We ran linear response in PBEsol on La$_{3}$Th$_{2}$ (R$\bar{3}$m, #166) and found that its electron-phonon coupling constant λ is 1.39. We ran linear response in PBEsol on Mg$_{3}$Pd$_{2}$Bi (P4/mmm, #123) and found that its electron-phonon coupling constant λ is 0.47.